When C₂H₁₄N₂Nd₂O₁₆S₄ (P2₁/c) is calculated with r²SCAN+rVV10, the electron mass within layers is 1.8 m_e, the electron density of states mass is 4.1 m_e, the effective density of conduction states at 300 K is 2.1e+20 per cm³, the distance to the next conduction band is 0.00 eV, the hole mass is 18 m_e and the hole mass within layers is 14 m_e.